Calculated properties

| Formula | Space group | Case | Functional | Remark | Result |
|---|---|---|---|---|---|
| cubic SiC | F-43m | in shear on (111) along [11-2], other stresses relaxed | PBEsol | - | true shear stress at a shear strain of 1.4% 2.05 GPa; true shear stress at a shear strain of 3.5% 4.94 GPa; true shear stress at a shear strain of 7% 9.24 GPa; true shear stress at a shear strain of 10.5% 12.9 GPa; true shear stress at a shear strain of 14% 16.0 GPa; true shear stress at a shear strain of 17.5% 18.6 GPa |
| orthorhombic NiSi | Pnma | MnP-type structure, axes b < a < c, in shear on (010) along [001], other stresses relaxed | RPBE | not well converged with the k-mesh, so an early peak may not be real | true shear stress at a shear strain of 1.4% 1.42 GPa; true shear stress at a shear strain of 3.5% 3.50 GPa; true shear stress at a shear strain of 7% 6.54 GPa; true shear stress at a shear strain of 8.8% 7.55 GPa; true shear stress at a shear strain of 10.5% 8.16 GPa; true shear stress at a shear strain of 12.1% 8.41 GPa |
| hexagonal Ru | P63/mmc | in shear on (10-10) along [0001], other stresses relaxed | r2SCAN | - | true shear stress at a shear strain of 1.4% 2.78 GPa; true shear stress at a shear strain of 3.5% 6.87 GPa; true shear stress at a shear strain of 7% 13.1 GPa; true shear stress at a shear strain of 10.5% 17.4 GPa; true shear stress at a shear strain of 12.2% 18.6 GPa; true shear stress at a shear strain of 14% 19.1 GPa |
| AlAs | F-43m | in shear on (111) along [11-2], other stresses relaxed | r2SCAN | - | true shear stress at a shear strain of 21% 5.10 GPa; true shear stress at a shear strain of 24.5% 5.56 GPa; true shear stress at a shear strain of 28% 5.97 GPa; true shear stress at a shear strain of 31.5% 6.32 GPa; true shear stress at a shear strain of 35% 6.59 GPa; true shear stress at a shear strain of 38.5% 6.76 GPa |
| hexagonal GaN | P63mc | wurtzite structure, in shear on (11-22) along [11-2-3], other stresses relaxed | PBEsol | - | true shear stress at a shear strain of 21% 20.5 GPa; true shear stress at a shear strain of 23.2% 20.9 GPa; true shear stress at a shear strain of 24.5% 20.7 GPa; true shear stress at a shear strain of 25.4% 20.6 GPa; true shear stress at a shear strain of 26.2% 20.0 GPa; true shear stress at a shear strain of 28% 17.3 GPa |
| cubic Ge | Fd-3m | in shear on (110) along [1-10], other stresses relaxed | RPBE | - | true shear stress at a shear strain of 1.4% 0.46 GPa; true shear stress at a shear strain of 3.5% 1.14 GPa; true shear stress at a shear strain of 7% 2.24 GPa; true shear stress at a shear strain of 10.5% 3.26 GPa; true shear stress at a shear strain of 14% 4.15 GPa; true shear stress at a shear strain of 17.5% 4.83 GPa |
| monoclinic Ga2O3 | C2/m | β-gallia-type structure, axes b < c < a, β = 104°, in shear on (100) along [010], other stresses relaxed | PBEsol | past the first instability in r2SCAN | true shear stress at a shear strain of 15.8% 13.8 GPa; true shear stress at a shear strain of 16.6% 14.1 GPa |
| Ir | Fm-3m | in shear on (111) along [11-2], other stresses relaxed | PBEsol | past the first instability in r2SCAN | true shear stress at a shear strain of 12.2% 19.7 GPa; true shear stress at a shear strain of 14% 20.5 GPa; true shear stress at a shear strain of 15.3% 20.7 GPa; true shear stress at a shear strain of 17.5% 20.2 GPa; true shear stress at a shear strain of 21% 16.1 GPa |
| SiO2 | P3121 | α-quartz structure, in shear on (10-11) along [-12-10], other stresses relaxed | r2SCAN | the indices depend on the axes' setting, which may be turned 180° about c from the usual one | true shear stress at a shear strain of 36.4% 19.4 GPa; true shear stress at a shear strain of 38.5% 19.3 GPa; true shear stress at a shear strain of 42% 18.5 GPa |
| hexagonal Si3N4 | P63/m | β-Si3N4-type structure, in shear on (10-10) along [-12-10], other stresses relaxed | r2SCAN | past the peak, where the crystal may have given way | true shear stress at a shear strain of 27.1% 23.1 GPa |
| cubic RuAl | Pm-3m | under a constant hydrostatic tension of 2 GPa, in shear on (110) along [001], other stresses relaxed, stress and strain counted from the hydrostatic state | r2SCAN | run without spin, though a magnetic state lies lower at the highest stress | true shear stress at a shear strain of 1.4% 1.82 GPa; true shear stress at a shear strain of 3.5% 4.51 GPa; true shear stress at a shear strain of 7% 8.75 GPa; true shear stress at a shear strain of 10.5% 12.4 GPa; true shear stress at a shear strain of 14% 15.2 GPa; true shear stress at a shear strain of 17.5% 17.1 GPa |
| cubic Cu | Fm-3m | under a constant hydrostatic pressure of 4 GPa, in shear on (111) along [11-2], other stresses relaxed, stress and strain counted from the hydrostatic state | RPBE | - | true shear stress at a shear strain of 1.4% 0.45 GPa; true shear stress at a shear strain of 3.5% 1.02 GPa; true shear stress at a shear strain of 7% 1.71 GPa; true shear stress at a shear strain of 10.5% 2.07 GPa; true shear stress at a shear strain of 12.2% 2.14 GPa; true shear stress at a shear strain of 14% 2.15 GPa |
| Ta | Im-3m | under a constant hydrostatic pressure of 4 GPa, in shear on (112) along [-1-11], other stresses relaxed, stress and strain counted from the hydrostatic state | PBEsol | past the first instability in r2SCAN | true shear stress at a shear strain of 17.5% 7.31 GPa; true shear stress at a shear strain of 19.8% 7.44 GPa; true shear stress at a shear strain of 21% 7.42 GPa; true shear stress at a shear strain of 22.8% 7.18 GPa; true shear stress at a shear strain of 24.5% 6.60 GPa |
| rhombohedral Al2O3 | R-3c | corundum-type structure, in shear on (0001) along [-1100], other stresses relaxed | r2SCAN | - | true shear stress at a shear strain of 1.4% 2.11 GPa; true shear stress at a shear strain of 3.5% 5.29 GPa; true shear stress at a shear strain of 7% 10.5 GPa; true shear stress at a shear strain of 10.5% 15.2 GPa; true shear stress at a shear strain of 14% 19.2 GPa; true shear stress at a shear strain of 17.5% 22.0 GPa |
| cubic Ni | Fm-3m | in shear on (111) along [11-2], other stresses relaxed | r2SCAN | - | true shear stress at a shear strain of 15.8% 6.29 GPa; true shear stress at a shear strain of 17.5% 6.04 GPa |
| TiN | Fm-3m | under a constant hydrostatic pressure of 4 GPa, in shear on (110) along [1-10], other stresses relaxed, stress and strain counted from the hydrostatic state | r2SCAN | - | true shear stress at a shear strain of 1.4% 3.71 GPa; true shear stress at a shear strain of 3.5% 9.02 GPa; true shear stress at a shear strain of 7% 17.2 GPa; true shear stress at a shear strain of 10.5% 24.6 GPa |
| GaAs | F-43m | ordered alloy formed by replacing 1 out of every 8 Ga atoms with B, neutral Ga7BAs8 cell of symmetry F-43m, in shear on (111) along [11-2], other stresses relaxed | PBEsol | - | true shear stress at a shear strain of 1.4% 0.54 GPa; true shear stress at a shear strain of 3.5% 1.29 GPa; true shear stress at a shear strain of 7% 2.39 GPa; true shear stress at a shear strain of 10.5% 3.33 GPa; true shear stress at a shear strain of 14% 4.07 GPa; true shear stress at a shear strain of 17.5% 4.61 GPa |
| cubic Al | Fm-3m | under a constant hydrostatic pressure of 8 GPa, in shear on (111) along [11-2], other stresses relaxed, stress and strain counted from the hydrostatic state | r2SCAN | past the first instability in r2SCAN | true shear stress at a shear strain of 17.5% 5.22 GPa; true shear stress at a shear strain of 21% 5.12 GPa; true shear stress at a shear strain of 24.5% 4.44 GPa |
| cubic Rh | Fm-3m | in shear on (110) along [001], other stresses relaxed | RPBE | - | true shear stress at a shear strain of 1.4% 2.45 GPa; true shear stress at a shear strain of 3.5% 6.09 GPa; true shear stress at a shear strain of 7% 11.9 GPa; true shear stress at a shear strain of 10.5% 17.1 GPa |
| AlN | P63mc | ordered alloy formed by replacing 1 out of every 8 Al atoms with C, wurtzite structure, neutral Al7CN8 cell of symmetry P3m1, in shear on (10-10) along [-12-10], other stresses relaxed | PBEsol | - | true shear stress at a shear strain of 19.8% 16.2 GPa; true shear stress at a shear strain of 21% 16.0 GPa; true shear stress at a shear strain of 21.9% 15.7 GPa; true shear stress at a shear strain of 22.8% 15.1 GPa; true shear stress at a shear strain of 24.5% 11.3 GPa |
| cubic Mo | Im-3m | under a constant hydrostatic pressure of 4 GPa, in shear on (112) along [-1-11], other stresses relaxed, stress and strain counted from the hydrostatic state | r2SCAN | - | true shear stress at a shear strain of 1.4% 1.98 GPa; true shear stress at a shear strain of 3.5% 5.01 GPa; true shear stress at a shear strain of 7% 9.64 GPa; true shear stress at a shear strain of 10.5% 13.5 GPa; true shear stress at a shear strain of 14% 16.1 GPa; true shear stress at a shear strain of 17.5% 17.1 GPa |
| cubic C | Fd-3m | in shear on (001) along [100], other stresses relaxed | RPBE | past the first instability in r2SCAN | true shear stress at a shear strain of 31.5% 122.8 GPa; true shear stress at a shear strain of 35% 123.1 GPa; true shear stress at a shear strain of 38.5% 120.5 GPa |
| cubic CdTe | F-43m | in shear on (111) along [1-10], other stresses relaxed | RPBE | - | true shear stress at a shear strain of 21% 1.74 GPa; true shear stress at a shear strain of 24.5% 1.92 GPa; true shear stress at a shear strain of 28% 2.07 GPa; true shear stress at a shear strain of 31.5% 2.18 GPa; true shear stress at a shear strain of 35% 2.25 GPa; true shear stress at a shear strain of 38.5% 2.29 GPa |
| Si | Fd-3m | ordered alloy with Be on 1 of 16 Si sites, neutral Si15Be cell of symmetry F-43m, in shear on (111) along [11-2], other stresses relaxed | r2SCAN | - | true shear stress at a shear strain of 21% 7.06 GPa; true shear stress at a shear strain of 24.5% 7.71 GPa; true shear stress at a shear strain of 28% 8.02 GPa; true shear stress at a shear strain of 31.5% 8.36 GPa; true shear stress at a shear strain of 35% 8.65 GPa; true shear stress at a shear strain of 38.5% 8.59 GPa |
| W | Im-3m | under a constant hydrostatic pressure of 4 GPa, in shear on (112) along [-1-11], other stresses relaxed, stress and strain counted from the hydrostatic state | RPBE | - | true shear stress at a shear strain of 1.4% 2.18 GPa; true shear stress at a shear strain of 3.5% 5.35 GPa; true shear stress at a shear strain of 7% 10.1 GPa; true shear stress at a shear strain of 10.5% 13.9 GPa; true shear stress at a shear strain of 14% 16.5 GPa; true shear stress at a shear strain of 17.5% 17.4 GPa |
| cubic BAs | F-43m | in shear on (111) along [-1-12], other stresses relaxed | RPBE | - | true shear stress at a shear strain of 21% 24.5 GPa; true shear stress at a shear strain of 24.5% 26.2 GPa; true shear stress at a shear strain of 28% 25.5 GPa |
| cubic Au | Fm-3m | in shear on (111) along [11-2], other stresses relaxed | r2SCAN | so low a stress is rough, and there may be a later peak | true shear stress at a shear strain of 1.4% 0.17 GPa; true shear stress at a shear strain of 3.5% 0.37 GPa; true shear stress at a shear strain of 7% 0.52 GPa; true shear stress at a shear strain of 8.8% 0.54 GPa; true shear stress at a shear strain of 10.5% 0.52 GPa; true shear stress at a shear strain of 14% 0.46 GPa |
| hexagonal TaN | P-6m2 | WC-type structure, under a constant hydrostatic pressure of 8 GPa, in shear on (0001) along [1-100], other stresses relaxed, stress and strain counted from the hydrostatic state | PBEsol | - | true shear stress at a shear strain of 15.7% 31.4 GPa; true shear stress at a shear strain of 17.5% 30.7 GPa; true shear stress at a shear strain of 21% 27.5 GPa |
| LiTaO3 | R3c | LiNbO3-type structure, in shear on (01-12) along [01-1-1], other stresses relaxed | r2SCAN | - | true shear stress at a shear strain of 14.9% 10.9 GPa; true shear stress at a shear strain of 15.8% 10.8 GPa |
| Nb | Im-3m | in shear on (123) along [11-1], other stresses relaxed | PBEsol | - | true shear stress at a shear strain of 17.5% 7.42 GPa; true shear stress at a shear strain of 21% 8.93 GPa; true shear stress at a shear strain of 24.5% 9.92 GPa; true shear stress at a shear strain of 26.2% 9.99 GPa; true shear stress at a shear strain of 27.1% 9.89 GPa; true shear stress at a shear strain of 28% 9.20 GPa |
| tetragonal MoSi2 | I4/mmm | C11b structure, under a constant hydrostatic pressure of 4 GPa, in shear on (110) along [1-11], other stresses relaxed, stress and strain counted from the hydrostatic state | r2SCAN | - | true shear stress at a shear strain of 21% 31.6 GPa; true shear stress at a shear strain of 24.5% 32.8 GPa; true shear stress at a shear strain of 28% 32.5 GPa; true shear stress at a shear strain of 31.5% 30.2 GPa |
| BaTiO3 | P4mm | tetragonal perovskite structure, in shear on (010) along [100], other stresses relaxed | r2SCAN | in r2SCAN the structure is unstable, or nearly so, even before it's strained | true shear stress at a shear strain of 1.4% 1.82 GPa; true shear stress at a shear strain of 3.5% 4.55 GPa; true shear stress at a shear strain of 7% 9.11 GPa; true shear stress at a shear strain of 10.5% 13.6 GPa; true shear stress at a shear strain of 14% 18.1 GPa; true shear stress at a shear strain of 17.5% 22.1 GPa |